hybrid DFT (HSE06) predicts that TiP2S6 in Fdd2, #43 has a computed band-gap energy of 2.33 eV.